Calculated properties

| Compound | Space group | Case | Method | Remark | Result | experiment |
|---|---|---|---|---|---|---|
| LaYO3 (lanthanum yttrium oxide) | P3m1 | - | PW91 | - | calculated band gap 4.02 eV | - |
| Mg3CuO4 | Cm | - | MACE-MPA-0 (machine-learned potential) | without LO-TO splitting | ω_max(Γ) 556 cm⁻¹ | - |
| Pd4Au3Ag2Cd3 | P-3m1 | on the lattice of Pd4Au3Ag2In3 | PBEsol | - | density of electronic states g(E) within roughly 0.4 eV on either side of the Fermi level 0.333 states/eV per atom | - |
| ZnW6SiSe6 | P-6 | - | PET-OMAD-S (machine-learned potential) | - | atomic volume 18.4 A^3/atom | - |
| ordered Cd0.75Zn0.25Se | Cm | +2% (010) biaxial strain | GLLB-SC | - | orientationally averaged effective hole mass (harmonic average) 0.275 m_e | - |
| intermetallic Li2Mg | Fd-3m | - | WC | - | density of electronic states g(E) within roughly 0.2 eV on either side of the Fermi level 0.520 states/eV per atom | - |
| Ba2AuGaCl8 (barium gold gallium chloride) | P4mm | - | PBE+D3(BJ) | - | E_f -1.59 eV atom⁻¹ | - |
| Co3Ni2Si10 (cobalt nickel silicide) | R-3m | [1-100] axis strained uniaxially by -1% | PBEsol | - | atomic volume 12.6 A^3/atom | - |
| NaSc2CuO4 | C2/m | - | WC | - | effective mass of electrons 0.60 m_e | - |
| ordered W0.5Mo0.5O3 | P4/mmm | 9 GPa | HSE06@PBE | - | calculated band gap 1.82 eV | - |
| W3Ge2Si4 | Cm | +1.5% biaxial strain in the (001) plane | PBE | - | density of electronic states g(E) within roughly 0.2 eV on either side of the Fermi level 0.179 states/eV per atom; energy relative to the unstrained structure 8.845 meV atom⁻¹; mean in-plane stress (negative in compression) 6.467 GPa | - |
| WZrSb2O2 | Cm | - | PBE | - | atomic volume 22.3 A^3/atom | - |
| Al4As3Bi | P3m1 | - | SevenNet-l3i5+D3(BJ) (machine-learned potential) | - | atomic volume 24.8 A^3/atom | - |
| rock-salt SnSe | - | -1% (001) biaxial strain | PBEsol | - | calculated density 6.376 g/cm³; average nearest-neighbor distance ⟨dNN⟩ 2.941 Å; smallest first-neighbour distance of tin 2.941 Å; longest Sn bond length in the first coordination shell 2.975 Å; out-of-plane strain normal to (001) 0.153 % | unstrained SnSe (Pnma): density = 6.18 g/cm³ (theoretical (fully dense) density) |
| PdTa2S5 (palladium tantalum sulfide) | - | 2D sheet, lattice fixed to that of PdTa2Se5 | HSE03 | - | ionization potential 5.99 eV | - |
| GaInPSb | Pmm2 | -1.6% (001) biaxial strain | PBE | - | atomic volume 27.6 A^3/atom | - |
| Y2ScInN4 (yttrium scandium indium nitride) | C2/m | - | PET-MAD-S 1.6 (machine-learned potential) | - | E_f -1.53 eV atom⁻¹ | - |
| intermetallic Zr6Mn7Ga8Sn8 | I4/mmm | - | PBE | - | largest on-site spin moment 3.000 μB | - |
| ordered W0.5Mo0.5Te2 | P-6m2 | +3% (0001) biaxial strain | rev-vdW-DF2 | - | orientationally averaged effective hole mass (harmonic average) 1.116 m_e; mean in-plane stress (negative in compression) 4.132 GPa | - |
| ordered Hf0.25Zr0.75Se2 | P-42m | - | PBE | - | atomic volume 24.1 A^3/atom | - |
| Al5NP4 | Imm2 | [010] axis strained uniaxially by +1.6% | PBE+D3 | - | atomic volume 18.4 A^3/atom | - |
| Ba3SrZr2O8 (barium strontium zirconium oxide) | Amm2 | ε = +3% along [001], all other strain components zero | PBEsol | doubtful | orientationally averaged effective hole mass (harmonic average) 1.846 m_e | - |
| Fe2SrP4O14 | P-1 | +3% equibiaxial strain in (001), other strain components zero | PBEsol | not the ground state | average nearest-neighbor distance ⟨dNN⟩ 1.629 Å; smallest first-neighbour distance of iron 1.963 Å; longest Fe bond length in the first coordination shell 2.179 Å | - |
| orthorhombic ZnGeN2 | Pna2_1 | - | HSE06+D3(BJ) | - | calculated min. direct gap 2.952 eV | band gap = 3.4 eV (photoluminescence) |